Simulation summary

| compound | space group | system | method | result |
|---|---|---|---|---|
| B<sub>2</sub>RhRu<sub>2</sub>Y(001) | Cmmm | top layer YB<sub>2</sub>, then Ru<sub>2</sub>Rh and, on the other side, top layer Ru<sub>2</sub>Rh, then YB<sub>2</sub> | r2SCAN meta-GGA | mean surface energy 2.67 J/m²; mean tensile surface stress averaged over directions -0.8 N/m |
| CuMnTe<sub>4</sub>(10-1) | P2/m | top layer Te, then Mn and, on the other side, top layer Te, then Cu | r2SCAN+rVV10 | mean surface energy 0.44 J/m²; mean tensile surface stress averaged over directions 0.2 N/m |
| EuRhSi3 | I4mm | (101) surface, ending in half a plane of Eu over Si | r2SCAN meta-GGA | mean surface energy 1.36 J/m²; mean tensile surface stress averaged over directions 1.6 N/m |
| Co<sub>2</sub>InY(101) | Pmma | top layer Co, then In and, on the other side, top layer Y, then Co | r2SCAN meta-GGA | mean surface energy 1.50 J/m²; mean tensile surface stress averaged over directions 1.7 N/m |
| spinel Cr<sub>2</sub>CuSe<sub>4</sub>(100) | - | top layer Cr<sub>2</sub>Se<sub>4</sub>, then Cu and, on the other side, top layer Cu, then Cr<sub>2</sub>Se<sub>4</sub> | r2SCAN meta-GGA | mean surface energy 0.66 J/m²; mean tensile surface stress averaged over directions 0.3 N/m |
| BiTi<sub>3</sub>(110) | Pm-3n | top layer Bi, then Ti and, on the other side, top layer Ti, then Ti and Ti | r2SCAN meta-GGA | mean surface energy 1.44 J/m²; mean tensile surface stress averaged over directions 2.3 N/m |
| NSi<sub>3</sub>Zr<sub>5</sub>(0001) | P6<sub>3</sub>/mcm | top layer Zr<sub>2</sub>N, then Zr<sub>3</sub>Si<sub>3</sub> and, on the other side, top layer Zr<sub>3</sub>Si<sub>3</sub>, then Zr<sub>2</sub>N | r2SCAN meta-GGA | mean surface energy 2.04 J/m²; mean tensile surface stress averaged over directions 1.0 N/m |
| A15 Mo3Ga | Pm-3n | (100) surface, ending in Mo2Ga over Mo and, on the other side, ending in Mo over Mo2Ga | r2SCAN meta-GGA | mean surface energy 2.84 J/m²; mean tensile surface stress averaged over directions 2.7 N/m |
| B<sub>2</sub>CoMg<sub>2</sub>Rh<sub>5</sub>(210) | P4/mbm | top layer Mg, then CoRh<sub>2</sub> (out of CoRh<sub>3</sub>) and Mg and, on the other side, top layer Mg, then Rh (out of CoRh<sub>3</sub>) and Mg | r2SCAN meta-GGA | mean surface energy 2.11 J/m²; mean tensile surface stress averaged over directions 1.6 N/m |
| LiGaSi2O6 | C2/c | (100) surface, ending in O over O and Si and, on the other side, ending in O over LiGa | r2SCAN meta-GGA | mean surface energy 1.02 J/m²; filled surface states above valence top 1.02 eV; mean tensile surface stress averaged over directions -0.4 N/m |
| RhSnY(0001) | P-62m | top layer Rh<sub>2</sub>Sn<sub>3</sub>, then Y<sub>3</sub>Rh and, on the other side, top layer Y<sub>3</sub>Rh, then Rh<sub>2</sub>Sn<sub>3</sub> | r2SCAN meta-GGA | mean surface energy 1.53 J/m²; mean tensile surface stress averaged over directions 1.1 N/m |
| La<sub>3</sub>SrTe<sub>4</sub>(010) | Cmmm | top layer SrLaTe<sub>2</sub>, then La<sub>2</sub>Te<sub>2</sub> and, on the other side, top layer La<sub>2</sub>Te<sub>2</sub>, then SrLaTe<sub>2</sub> | r2SCAN+rVV10 | mean surface energy 0.57 J/m²; mean tensile surface stress averaged over directions 0.8 N/m |
| SSb<sub>2</sub>(0001) | P-3m1 | top layer Sb, then Sb and Sb and, on the other side, top layer S, then Sb | r2SCAN+rVV10 | mean surface energy 0.21 J/m²; cleavage energy 25.7 meV/Å²; mean tensile surface stress averaged over directions 0.6 N/m |
| Nb<sub>4</sub>NiSi(100) | P4/mcc | top layer Ni, then Nb and, on the other side, top layer Nb, then Nb and Si | r2SCAN meta-GGA | mean surface energy 2.76 J/m²; mean tensile surface stress averaged over directions 3.4 N/m |
| ordered Ge<sub>0.5</sub>Si<sub>0.5</sub>S<sub>2</sub>(101) | I-4 | top layer half a layer of S, then S and Ge and, on the other side, top layer half a layer of S, then S and Si | r2SCAN meta-GGA | mean surface energy 0.66 J/m²; filled surface states above valence top 1.56 eV; empty surface states below conduction bottom 0.33 eV; mean tensile surface stress averaged over directions -0.2 N/m |
| NiRh<sub>2</sub>S<sub>4</sub>(111) | Fd-3m | top layer Rh, then Ni and, on the other side, top layer Ni, then 4 S | r2SCAN meta-GGA | mean surface energy 1.03 J/m²; mean tensile surface stress averaged over directions -0.1 N/m |